{"compound": "TiV3MoAs4", "space_group": "Cm", "method": "PBEsol", "D_calc [g/cm³]": 7.01, "electronic DOS g(EF) [per eV per atom]": 0.47}
{"compound": "beta-TaRu", "lab value": "TaRu (L1_0, P4/mmm): density = 14.83 g/cm³", "method": "PBE", "D_calc [g/cm³]": 14.65, "E_hull (compound itself excluded from the hull) [meV/atom]": 35, "energy of cohesion [eV atom⁻¹]": 7.72, "electronic DOS g(EF) [per eV per atom]": 1.74}
{"compound": "YTiNbO6", "space_group": "Cm", "method": "r2SCAN", "D_calc [g/cm³]": 4.65, "E_hull (compound itself excluded from the hull) [meV/atom]": 31, "energy of cohesion [eV atom⁻¹]": 6.97}
{"compound": "BaMgSbH", "space_group": "P3m1", "method": "r²SCAN+rVV10", "D_calc [g/cm³]": 4.67, "E_hull (compound itself excluded from the hull) [meV/atom]": -53, "energy of cohesion [eV atom⁻¹]": 3.21}